CaBi2O4 (space group Fdd2); r2SCAN; hole effective mass m_h* harmonically averaged over directions 0.650 mₑ
Al2B2P3As (space group P3m1), (11-20) surface, 5.3 Å film; HSE06; IP 5.32 eV
TiNb6Ga (space group Amm2, #38), substitutional Ta on the Ti site, 1 of 4 replaced; HSE06; substitution energy E_sub 0.05 eV
NiCu5Al6 (space group Cmmm, #65); r²SCAN+rVV10; D(E) averaged from about 0.4 eV below to about 0.4 eV above E_F 0.200 states/eV per atom